## silicon (Fd-3m), Frank partial at the edge of an interstitial-type faulted loop, Burgers vector 1/3⟨111⟩, line along ⟨110⟩, fault plane (111), core structure: 5/7 ring, with every atom fourfold, dipole array with cores 19 Å apart
r²SCAN results
remark: not checked against measurements
minimum Si-Si bond length in the core: 2.26 angstrom
d_max(Si–Si) at the core: 2.54 angstrom